With HSE06 hybrid DFT, we obtain for Al$_3$Ga$_2$Se$_8$ (C2/m) a density of electronic states g(E) within roughly 0.4 eV on either side of the Fermi level of 0.230 states/eV per atom.

With PBEsol+D3(BJ), we obtain for InGaP2 (P3m1) (at 1.5 GPa) an average volume per atom of 22.1 Å³ per atom.

Calculations on HfAl$_2$MgO$_6$ (R3) with MACE-MPA-0 (machine-learned potential) yield a ΔE$_f$ of -3.20 eV/atom.

Calculations on Sc2PtCuAl4 (Amm2) with HSE06 hybrid DFT (remark: doubtful: it includes the strain energy of another functional's geometry) yield a ΔE$_f$ of -0.81 eV/atom.

Calculations on GaAu$_2$Ba (R-3m) with DFT-LDA yield a density of electronic states g(E) within roughly 0.2 eV on either side of the Fermi level of 0.466 states/eV per atom and an average Fermi velocity of 6.896 10⁵ m/s.

With rigid-ion Morse (force field), we obtain for Ba6GeO8 (Fm-3m) a longitudinal wave speed c$_L$ in a polycrystal of 4.422 km s⁻¹, a polycrystalline shear wave velocity of 2.525 km s⁻¹ and an elastic Debye temperature θ$_D$ of 306.6 K.

With DFT (PBEsol), we obtain for NiIrWV (Pmmm) a ν$_{VRH}$ of 0.295, a longitudinal wave speed c$_L$ in a polycrystal of 5.608 km s⁻¹, a polycrystalline shear wave velocity of 3.026 km s⁻¹ and an elastic Debye temperature θ$_D$ of 426.2 K.

Calculations on Zn3S2Se (Immm) with MACE-MPA-0 (machine-learned potential) (remark: without LO-TO splitting) yield a highest Γ-point phonon frequency of 237 cm^-1.